DFT results

[DFT (PBEsol)] silicon substituted for nickel at the (111) twin boundary in MnP-structured NiSi, 1.14 nm² per antisite atom (remark: not checked against measurements; the cut leaves faces that lie above the crystal's plain ones): segregation energy at the free surface minus that at the interface per antisite atom (both negative if bound), for the most stable site on either fracture surface = -1.63 eV